Formula; System; Method; Remark; Result
substitution of Si by P at the coincidence interface formed by the Si-terminated (111) surface of CoSi2 and the Ta-terminated (0001) surface of WC-type TaN; one solute atom per 0.86 nm², matched at 7:12 surface cells, rotated by 10.9°, TaN strained by -2.2% and -2.2%; RPBE; "not checked against measurements; an idealized interface, with no sites tried inside the TaN"; lowest segregation energy, referenced to a substitutional site in bulk CoSi2 (negative values favour segregation) -0.54 eV
B occupying a Si site at the coincidence-site-lattice Σ5 (310)[001] symmetric tilt boundary in fluorite CoSi2; one solute atom per 0.89 nm²; r2SCAN meta-GGA; not checked against measurements; lowest segregation energy, referenced to a substitutional site in bulk CoSi2 (negative values favour segregation) -1.99 eV
substitutional P on the Si site at the Si-terminated CoSi2(111)/β-Si3N4(0001) coincidence interface; substituting for Si 0.7 Å from the interface plane, one solute atom per 0.49 nm², matched at 4:1 surface cells, rotated by 0°, Si3N4 strained by -1.2% and -1.2%; r2SCAN meta-GGA; "not checked against measurements; an idealized interface, with no sites tried inside the Si3N4"; segregation energy E_seg (zero: solute substituting in bulk CoSi2, negative: bound) 0.33 eV
S substituting for Si at the coincidence interface of Si-terminated CoSi2(111) with bcc Ta(110); substituting on the most open Si site, one solute atom per 1.22 nm², matched at 5:8 surface cells, rotated by 24.7°, Ta strained by 0.5% and -1.5%; r2SCAN meta-GGA; "not checked against measurements; an idealized interface, with no sites tried inside the Ta"; segregation energy E_seg (zero: solute substituting in bulk CoSi2, negative: bound) -0.92 eV